Formula & System & Functional & Remark & Result \\
\hline
Cl–H bond scission of HCl* to Cl* + H* over the Si termination of TaSi2(10-12) & - & RPBE//rev-vdW-DF2 & not checked against measurements & reaction energy E_rxn, non-interacting separate adsorbates -1.14 eV \\
amorphous Si2N2O with surface coverages of 1.7 nm⁻² for NH2, 3.4 nm⁻² for OH and 3.4 nm⁻² for NH & reaction O-H* + Hf(NEtMe)4 → O-Hf(NEtMe)3* + HNEtMe (Hf(NEtMe)4 = tetrakis(ethylmethylamido)hafnium), 1.18 nm² cell & optB88-vdW//r²SCAN+rVV10 & not checked against measurements; its edge-sharing tetrahedra may be unusually reactive; one patch of a glass that a learned potential made; the slab has a lower form & E(adsorbed products) − E(separated reactants) -2.52 eV; reaction energy from the separated reactants to the separated products -1.68 eV; reaction energy from the separated reactants to the separated products, with the surface annealed -1.85 eV; energy cost of desorbing the volatile by-product 0.83 eV \\